BiSb3S4Br4 in Pm / PBE+D3 (remark: doubtful: it includes the strain energy of another functional's geometry) / energy of mixing from SbSBr and BiSBr in the Pnma structure 1.191 meV/atom